{"compound": "monoclinic hafnia", "system": "Nᵢ–Zr_Hf pair, charge +2, spin 1/2, about C1 symmetry, nucleus: Hf with 7 O at 2.02 to 2.24 Å and 1 N at 2.59 Å, 2.59 Å from the atom with the most spin", "method": "PBEsol on HSE06 geometries", "integrated spin magnetization in the atom's Voronoi volume [electrons]": 0.004}
{"compound": "thermal ALD of Ru on Ru(10-11) using Ru(p-cymene)(CHD) and O₃", "system": "doses: 10 Pa for 2 s then 100 Pa for 10 s, with 5 s purges, chd: 1,3-cyclohexadiene, cymene: p-cymene", "method": "a mean-field microkinetic model on optB88-vdW//rev-vdW-DF2 (worse than guessing on published processes)", "remark": "this model missed its lab check; the model has no sink for the precursor's carbon, so any that stays limits growth; saturation is unsure, as dense layers rebuild the surface", "lowest deposition temperature within the ALD window, scanned from 50 to 400 °C [°C]": 250}
{"compound": "amorphous indium zinc oxide with an atomic In:Zn ratio of 1:5", "system": "In atom (bonded to 5 O; 3.11 Å from the defect) at interstitial H (charge +1; as a hydroxyl; nearest metals Zn at 2.4 Å, Zn at 2.5 Å, Zn at 2.5 Å, Zn at 2.6 Å and Zn at 2.6 Å)", "method": "LAK on r2SCAN geometries", "remark": "such values missed their lab check, which had only other elements; a learned potential made the glass; includes a lasting rearrangement of the glass", "¹¹⁵In NQCC (C_Q) [MHz]": -117}
{"compound": "reaction Co(iPr-dad)2* → Co(iPr-dad)* + iPr-dad* on Co/Si-terminated CoSi2(110)", "system": "iPr-dad: 1,4-diisopropyl-1,4-diazabutadiene", "method": "r2SCAN+rVV10//rev-vdW-DF2", "remark": "the same calculation in rev-vdW-DF2 missed its lab check", "activation energy from the adsorbed reactant [eV]": 0.04, "ETS relative to the gas-phase reactant [eV]": -1.70}
{"compound": "carbon", "space_group": "Fd-3m", "system": "O_C–Al_C pair, charge -2, spin 1/2, about C1 symmetry, nucleus: C with 1 O at 1.29 Å and 3 C at 1.50 to 1.53 Å, 3.0 Å from the atom with the most spin", "method": "r2SCAN on HSE06 geometries", "remark": "in a test radical the isotropic part was over 25% off the all-electron value", "¹³C isotropic hyperfine parameter a_iso [MHz]": 29.4, "anisotropic ¹³C HFC A_aniso (A∥ = A_iso + 2A_aniso) [MHz]": 4.62}
{"compound": "zirconium", "space_group": "P6₃/mmc", "system": "Be solute", "method": "r2SCAN", "remark": "this method missed its lab check on differences between solutes", "equilibrium activation energy for diffusion by the vacancy mechanism, relative to its most stable site [eV]": 3.28}
{"compound": "exchange reaction TaH₂(CH₃)Cl₂(g) + AlH₃(g) → TaH₃Cl₂(g) + AlH₂(CH₃)(g)", "method": "ωB97X-D3(BJ)", "r_Ta–H (new bond in product 1) [angstrom]": 1.73, "Ta-H Mayer BO (bond formed, product 1)": 0.95, "charge on Ta in the first product from Hirshfeld population analysis [e]": 0.52, "r_Al–C (new bond in product 2) [angstrom]": 1.95, "second-product Mayer bond order for the newly created Al–C bond": 1.07, "Hirshfeld charge on Al in the second product [e]": 0.52}
{"compound": "NiCl₂(a) → NiCl(a) + Cl(a) on the Al-terminated (100) face of NiAl", "method": "harmonic transition-state theory on rev-vdW-DF2", "remark": "this method missed its lab check on barriers; it probably has a faster way to split", "log10 of the rate constant of the forward reaction in s⁻¹ at 200 °C": 10.9, "log10 of the rate constant of the forward reaction in s⁻¹ at 300 °C": 11.3, "log10 of the rate constant of the forward reaction in s⁻¹ at 400 °C": 11.5, "log10 of the reverse reaction rate per site in s⁻¹ at unit coverages and 300 °C": 9.7, "log10 γ at 300 °C, γ = reaction probability per gas-surface collision": 0.0}
{"compound": "InGaZnO₄ with an amorphous structure", "system": "reaction Ga-O + CH3OH → Ga-OCH3 + H-O of one molecule with one Ga-O bond, at one 1.86 Å bond picked as typical, with the attacked Ga bonded to 5 O, and the leaving O to 2 Ga, 1 In and 1 Zn at angles of 91°, 100° and 158° to the bond, at the transition state", "method": "r2SCAN+rVV10", "remark": "a learned potential made the glass; other bonds change too; the attacked bond doesn't fully break", "attacked-Ga Bader charge [e]": 1.96, "QTAIM charge of the leaving O atom [e]": -1.29, "q_Bader(O of the molecule) [e]": -1.20, "net Bader charge on the transferring H [e]": 0.60}
{"compound": "GeSi3", "space_group": "P-4m2", "system": "Mo on Si's site, an ordered alloy, on the 1c site with 4 Si neighbours at a mean 2.36 Å", "method": "DD-RSH-CAM", "remark": "this method missed its lab check", "stable dopant charge state q (the only one) [e]": 0.00}
{"compound": "the reaction Ir(acac)(CO)2* → Ir(CH3C(O)CC(CH3)O)(CO)2* + H* on Ir(111) precovered with 3.7 NH per nm²", "system": "1.61 nm² cell, acac: acetylacetonate", "method": "harmonic transition-state theory on optB88-vdW//rev-vdW-DF2", "remark": "the same calculation in rev-vdW-DF2 missed its lab check on clean surfaces' barriers; the layer has a lower arrangement that the search missed; the barrier may be far too high, as the path may not begin at the reactant's lowest pose; the search may have missed a lower arrangement of the layer; may be too fast, as any rise to the separated fragments isn't counted", "log10 of the rate constant of the forward reaction in s⁻¹ at 200 °C": 0.7, "log10 of the rate constant of the forward reaction in s⁻¹ at 300 °C": 2.7, "log10 of the rate constant of the forward reaction in s⁻¹ at 400 °C": 4.2, "decadic logarithm of the reactive sticking coefficient at 300 °C in the absence of blocking by the layer": 0.0}
{"compound": "amorphous oxide with a metal composition of In:Ga:Zn = 1:2:1", "system": "In atom (bonded to 5 O; 2.00 Å from the defect) at an O vacancy (charge +2; the missing O was bonded to 1 In and 3 Ga; nearest metals In at 2.0 Å, Ga at 2.3 Å, Ga at 2.3 Å, Ga at 2.6 Å and Ga at 3.4 Å)", "method": "HSE06 on r2SCAN geometries", "remark": "such values missed their lab check, which had only other elements; a learned potential made the glass; includes a lasting rearrangement of the glass", "¹¹⁵In NQCC (C_Q) [MHz]": 197}
{"compound": "surface step TiBr₄* + H* → TiBr₃* + HBr* on Si-terminated C54-TiSi₂(111) with 17.6 H per nm² already adsorbed", "system": "slab cell with a surface area of 1.36 nm²", "method": "rev-vdW-DF2", "remark": "this method missed its lab check on clean surfaces' barriers; the layer has a lower arrangement that the search missed; the barrier may be too high, as the path starts above the reactants' lowest state; the surface itself rearranges; the layer rearranges into a higher form than its reference, and a lower one may exist; the search may have missed a lower arrangement of the layer; may include a further rebuilding of the surface; the path's real top is probably higher; only an estimate, as no saddle converged; it binds differently on the clean surface", "ΔETS relative to the clean surface (gas-phase reference for both) [eV]": 1.48}
{"compound": "CH3CH(CH3)CH3 adsorbed on Al-terminated γ-TiAl(110) precovered with 4.4 Al(CH3) per nm²", "system": "slab cell with a surface area of 1.37 nm²", "method": "rev-vdW-DF2", "d(C–C) in the adsorbate [angstrom]": 1.53}
{"compound": "sapphire (aluminum oxide)", "system": "Ge_Al–C_O pair, charge 0, spin 1/2, about C1 symmetry, nucleus: O with 1 Ge at 1.89 Å and 3 Al at 1.89 to 1.97 Å, 2.92 Å from the atom with the most spin", "method": "HSE06", "isotropic part of the ¹⁷O hyperfine tensor [MHz]": -9.21, "axial component of the ¹⁷O hyperfine tensor, (A∥ − A_iso)/2 [MHz]": -2.92, "¹⁷O quadrupole coupling constant [MHz]": -3.55, "EFG asymmetry (Vxx − Vyy)/Vzz": 0.79, "integrated spin magnetization in the atom's Voronoi volume [electrons]": 0.016, "atomic s spin population ρs (PAW sphere) [electrons]": 0.001}
{"compound": "(OH + H)/Si₀.₅Ge₀.₅(100) (Si–OH and Ge–H on each dimer, alternate sides of the row)", "system": "surface Si atom (bonded to O and 2 Ge, and to 2 O of the adsorbate; 0.8 Å below the adsorbate-free surface's top heavy atom) beside intact adsorbed RuO4, adsorbate coverage of 0.82 per nm²", "method": "HSE06 ΔSCF on r2SCAN+rVV10 geometries", "remark": "its lab check passed, but had no case like this; one random arrangement of the alloy; at best metastable, as a reacted form is lower; a bond of the surface opens", "Si 2p3/2 core ionization energy (relative to the vacuum level of the surface with no adsorbate, calibrated using one experimental peak) [eV]": 105.56, "silicon 2p3/2 core-electron binding energy shift (ΔCEBE) from the same level in the substrate [eV]": 1.82}
{"compound": "HI adsorbed on the Mo(110) surface precovered with 2.7 × 10^14 CH₂CHCH₂/cm²", "system": "slab cell with a surface area of 1.12 nm²", "method": "rev-vdW-DF2", "minimum adsorbate–surface I–Mo distance [angstrom]": 2.80, "I-H bond length of the adsorbed species [angstrom]": 1.82}
{"compound": "amorphous Ga-Zn oxide (Ga:Zn = 1:2)", "system": "O atom (bonded to 1 Ga and 3 Zn; 3.15 Å from the defect) at interstitial H (charge -1; as H on metal; nearest metals Zn at 1.6 Å, Zn at 2.0 Å, Zn at 2.4 Å, Ga at 2.5 Å and Ga at 2.9 Å)", "method": "r2SCAN", "remark": "such values missed their lab check; a learned potential made the glass; usually not the lowest form at this charge; includes a lasting rearrangement of the glass", "¹⁷O NMR quadrupolar coupling parameter C_Q [MHz]": 2.50, "electric-field-gradient (EFG) asymmetry η": 0.70}
{"compound": "monoclinic zirconium dioxide", "space_group": "P2₁/c", "system": "Mg_Zr–C_O pair, charge 0, spin 1, on the O site with 3 Zr at a mean 2.09 Å, about C1 symmetry, nucleus: Zr with 6 O at 2.04 to 2.32 Å and 1 C at 2.52 Å, 2.52 Å from the atom with the most spin", "method": "DD-PBE0 on HSE06 geometries", "remark": "the isotropic part is numerically unsure by about 3 MHz; the isotropic part lacks core polarization", "isotropic ⁹¹Zr HFCC [MHz]": -30.0}
{"compound": "hydroxylated α-cristobalite SiO₂(101) (single silanols, 4.9 OH/nm²)", "system": "C atom (in C6H16HfN2O; bonded to 3 H and N; one of 2 alike) of the adsorbed product of the step O-Hf(NEtMe)3* + O → O-HfO(NEtMe)2* + NEtMe (earlier: Hf(NEtMe)4 binds at O-H and loses NEtMe as HNEtMe), adsorbate coverage of 0.61 per nm²", "method": "HSE06 ΔSCF on r2SCAN+rVV10 geometries", "remark": "not checked against measurements; the product may have lower forms", "core-level C 1s binding-energy shift relative to C bonded to 3 H and N in gaseous Hf(NEtMe)4, a mean over 4 such atoms [eV]": 0.44}
{"compound": "reaction Pt(CH3)2(CO)2(g) + 7/2 O2(g) → Pt(s) + 2 CO2(g) + 2 CO(g) + 3 H2O(g)", "method": "rev-vdW-DF2", "remark": "this method missed its lab check, putting depositions too far uphill", "electronic contribution to the reaction energy [eV]": -13.79, "free energy change of the reaction at 200 °C, 1 bar of each gas [eV]": -15.18, "free energy change of the reaction at 300 °C, 1 bar of each gas [eV]": -15.47, "free energy change of the reaction at 400 °C, 1 bar of each gas [eV]": -15.76}
{"compound": "interstitially incorporated Ni in amorphous MgSiO₃", "system": "q = +3, ensemble mean over amorphous models, lowest-energy site in each", "method": "r2SCAN", "remark": "this method missed its lab check; a learned potential made the glass; charge or spin leaves the guest in some cells", "shortest interatomic distance from Ni [angstrom]": 1.88}
{"compound": "HfO₂ (Pbcn, SG 60) with lanthanum at 12.5% of cation sites, charge neutrality being kept by oxygen vacancies at 3.12% of oxygen sites", "system": "εxx = εyy = -2% referred to the polar phase's (001) plane, this phase's own lowest-energy orientation, one SQS realization, Hf₂₈La₄O₆₂", "method": "HSE06 on r2SCAN+rVV10 geometries", "remark": "not checked against measurements", "calculated band gap (counting any defect levels) [eV]": 5.10}
{"compound": "GaN(10-10), with one NH2 on each top Ga and one H on each top N", "system": "recoil ejection of NH2 from the surface, kick along the outward normal to the group NH2 as a whole, which has 1 N-Ga bond to the surface and whose N lies 0.73 Å below the highest atom, 0.99 nm² cell at 0 K, one trajectory after a recoil of 4.192 eV", "method": "r2SCAN molecular dynamics", "ΔPE at 7.94 fs [eV]": 1.11, "ΔPE at 16.9 fs [eV]": 2.25, "ΔPE at 30.4 fs [eV]": 3.11, "ΔPE at 48.4 fs [eV]": 3.55, "ΔPE at 70.9 fs [eV]": 3.73, "ΔPE at 97.9 fs [eV]": 3.83}